monoclinic ZrO2, space group P21/c, doped with lanthanum (12.5% of cation sites) and containing 3.12% compensating oxygen vacancies, 0% biaxial strain relative to the polar phase's (001) plane, lowest-energy orientation for this phase, one Zr28La4O62 SQS cell
functional: DFT-LDA
remark: not checked against measurements
shortest edge of the pseudocubic cell: 5.094 Å
middle edge of the pseudocubic cell: 5.204 Å
longest edge of the pseudocubic cell: 5.327 Å

Ba-doped tetragonal (P42/nmc) Hf0.5Zr0.5O2 with Ba on 3.12% of cation sites and compensating vacancies on 1.56% of O sites, -3% biaxial strain relative to the polar phase's (001) plane, lowest-energy orientation for this phase, one Zr16Hf15BaO63 SQS cell
functional: DFT-LDA
remark: not checked against measurements; the tetragonal cell is distorted, and is tetragonal only on average
shortest edge of the pseudocubic cell: 4.849 Å
middle edge of the pseudocubic cell: 5.061 Å
longest edge of the pseudocubic cell: 5.217 Å

Nb,N-codoped monoclinic HfO2 (P21/c) with Nb on 3.12% of cation sites and N on 1.56% of anion sites, no applied stress, one SQS realization with cell contents Hf31NbO63N
functional: r2SCAN meta-GGA
remark: not checked against measurements
shortest edge of the pseudocubic cell: 5.110 Å
middle edge of the pseudocubic cell: 5.176 Å
longest edge of the pseudocubic cell: 5.296 Å

monoclinic (P21/c) Hf0.5Zr0.5O2 with Ce on 6.25% of the cation sites, clamped to the polar phase's (001) plane at +1% biaxial strain, in its own lowest orientation, one quasi-random Hf15Zr15Ce2O64 cell
functional: DFT (PBEsol)
remark: not checked against measurements
shortest edge of the pseudocubic cell: 5.112 Å
middle edge of the pseudocubic cell: 5.255 Å
longest edge of the pseudocubic cell: 5.313 Å

P42/nmc-phase Hf0.5Zr0.5O2 with 6.25% Y and 6.25% Gd cation substitution, compensated by vacancies on 3.12% of the O sites, no applied stress, one SQS realization with cell contents Hf14Zr14Y2Gd2O62
functional: DFT-LDA
remark: not checked against measurements; the tetragonal cell is distorted, and is tetragonal only on average; nearer to cubic than to tetragonal
shortest edge of the pseudocubic cell: 5.069 Å
middle edge of the pseudocubic cell: 5.077 Å
longest edge of the pseudocubic cell: 5.078 Å

P42/nmc-phase ZrO2 with 6.25% La and 3.12% Ge cation substitution, compensated by vacancies on 1.56% of the O sites, no applied stress, one SQS realization with cell contents Zr29La2GeO63
functional: r2SCAN+rVV10
remark: not checked against measurements
shortest edge of the pseudocubic cell: 5.121 Å
middle edge of the pseudocubic cell: 5.128 Å
longest edge of the pseudocubic cell: 5.203 Å

cerium-doped Hf0.25Zr0.75O2, antipolar orthorhombic phase (Pbca), dopant concentration 6.25% of cation sites, no applied stress, one SQS realization with cell contents Zr23Hf7Ce2O64
functional: r2SCAN+rVV10
shortest edge of the pseudocubic cell: 5.052 Å
middle edge of the pseudocubic cell: 5.102 Å
longest edge of the pseudocubic cell: 5.268 Å

tetragonal (P42/nmc) Hf0.5Zr0.5O2 with Sc on 12.5% of the cation sites and compensating vacancies on 3.12% of the O sites, clamped to the polar phase's (001) plane at 0% biaxial strain, in its own lowest orientation, one quasi-random Hf14Zr14Sc4O62 cell
functional: r2SCAN+rVV10
remark: not checked against measurements
shortest edge of the pseudocubic cell: 5.044 Å
middle edge of the pseudocubic cell: 5.055 Å
longest edge of the pseudocubic cell: 5.216 Å

monoclinic Hf0.5Zr0.5O2, space group P21/c, doped with barium (6.25% of cation sites) and containing 3.12% compensating oxygen vacancies, -2% biaxial strain relative to the polar phase's (001) plane, lowest-energy orientation for this phase, one Hf15Zr15Ba2O62 SQS cell
functional: r2SCAN+rVV10
remark: not checked against measurements
shortest edge of the pseudocubic cell: 4.934 Å
middle edge of the pseudocubic cell: 5.191 Å
longest edge of the pseudocubic cell: 5.360 Å

P42/nmc-phase ZrO2 with 6.25% La and 3.12% Ce cation substitution, compensated by vacancies on 1.56% of the O sites, no applied stress, one SQS realization with cell contents Zr29La2CeO63
functional: DFT (PBEsol)
remark: not checked against measurements
shortest edge of the pseudocubic cell: 5.118 Å
middle edge of the pseudocubic cell: 5.134 Å
longest edge of the pseudocubic cell: 5.185 Å

tetragonal (P42/nmc) Hf0.5Zr0.5O2 with Ti on 6.25% of the cation sites, clamped to the polar phase's (111) plane at +2% biaxial strain, in its own lowest orientation, one quasi-random Hf15Zr15Ti2O64 cell
functional: DFT (PBEsol)
remark: not checked against measurements; the tetragonal cell is distorted, and is tetragonal only on average
shortest edge of the pseudocubic cell: 5.044 Å
middle edge of the pseudocubic cell: 5.099 Å
longest edge of the pseudocubic cell: 5.218 Å

In-doped tetragonal (P42/nmc) ZrO2 with In on 6.25% of cation sites and compensating vacancies on 1.56% of O sites, no applied stress, one SQS realization with cell contents Zr30In2O63
functional: r2SCAN+rVV10
remark: not checked against measurements
shortest edge of the pseudocubic cell: 5.086 Å
middle edge of the pseudocubic cell: 5.088 Å
longest edge of the pseudocubic cell: 5.194 Å